Computed values

Q: What does PET-OMat-S (machine-learned potential) give for cubic intermetallic MoZn12 (Im-3)?
A: The E_f is 0.09 eV atom⁻¹.

Q: What does optB88-vdW give for monoclinic strontium cadmium silicide Sr3Cd4Si2 (C2/m) (remark: doubtful: it includes the strain energy of another functional's geometry)?
A: The E_f is -0.43 eV atom⁻¹.

Q: What does r²SCAN+rVV10 give for rhombohedral magnesium thioaluminate (MgAl2S4) (R-3m)?
A: The E_f is -1.43 eV atom⁻¹.

Q: What does PBEsol give for rhombohedral iron chromium tin oxide FeCr2SnO6 (R3)?
A: The E_f is -1.66 eV atom⁻¹.

Task: estimate the LDA result for triclinic C12H12F4CuN2 (P-1) (remark: doubtful: it includes the strain energy of another functional's geometry).
Answer: E_f -0.39 eV atom⁻¹

Q: What does mBEEF give for RbCd4P2Sb (R-3m)?
A: The E_f is -0.25 eV atom⁻¹.

Q: What does PET-OMat-S (machine-learned potential) give for tetragonal strontium copper zinc germanide SrCuZnGe2 (I-4m2)?
A: The E_f is -0.38 eV atom⁻¹.

Task: estimate the revTPSS result for rhombohedral cadmium tin arsenide CdSn2As2 (R-3m) (remark: doubtful: it includes the strain energy of another functional's geometry).
Answer: E_f -0.10 eV atom⁻¹

Q: What does LDA give for triclinic Au4TeSeS6 (P1) (remark: doubtful: it includes the strain energy of another functional's geometry)?
A: The E_f is 0.07 eV atom⁻¹.

Q: What does r²SCAN+D3(BJ) give for trigonal Al3Se2S (P3m1)?
A: The E_f is -0.88 eV atom⁻¹.

Q: What does LDA give for monoclinic magnesium copper zinc oxide MgCu2ZnO4 (C2) (remark: doubtful: it includes the strain energy of another functional's geometry)?
A: The E_f is -1.57 eV atom⁻¹.

Task: estimate the PBEsol result for monoclinic nickel silicide Ni3Si4 (C2/m).
Answer: E_f -0.49 eV atom⁻¹

Task: estimate the LAK result for BiSbO4 (I41/amd).
Answer: E_f -1.44 eV atom⁻¹

Q: What does LDA give for tetragonal K4Zn4As2BiSb (I4mm) (remark: doubtful: it includes the strain energy of another functional's geometry)?
A: The E_f is -0.37 eV atom⁻¹.

Q: What does OFR2 give for tetragonal intermetallic Ir3CuAl4 (I4/mmm) (42% unlike-species pairs, I4/mmm ordering) (remark: doubtful: it includes the strain energy of another functional's geometry)?
A: The E_f is -0.77 eV atom⁻¹.

Q: What does PBEsol give for Ni3Bi2Te2 (C2/m)?
A: The E_f is -0.18 eV atom⁻¹.

Q: What does PBEsol give for trigonal strontium iron tin sulfide Sr3Fe2SnS9 (P-3m1)?
A: The E_f is -0.87 eV atom⁻¹.

Q: What does PBEsol give for tetragonal intermetallic NdNb2Al4 (I4/mmm) (remark: doubtful)?
A: The E_f is -0.37 eV atom⁻¹.

Q: What does rMS-RPBEl give for cubic NaCaTiBiO6 (F-43m)?
A: The E_f is -1.87 eV atom⁻¹.

Q: What does PBEsol give for tetragonal barium praseodymium aluminum oxide BaPrAlO4 (I4mm)?
A: The E_f is -3.13 eV atom⁻¹.

Q: What does MACE-MPA-0 (machine-learned potential) give for monoclinic In4Al2NP5 (Pm)?
A: The E_f is -0.25 eV atom⁻¹.

Task: estimate the LDA result for monoclinic zinc metavanadate (ZnV2O6) (C2) (remark: doubtful: it includes the strain energy of another functional's geometry).
Answer: E_f -2.40 eV atom⁻¹

Task: estimate the r2SCAN result for orthorhombic Si4CSn3 (Pmm2).
Answer: E_f 0.39 eV atom⁻¹

Task: estimate the PBEsol result for tetragonal barium palladium gold phosphide Ba2Pd4AuP3 (P-4m2).
Answer: E_f -0.70 eV atom⁻¹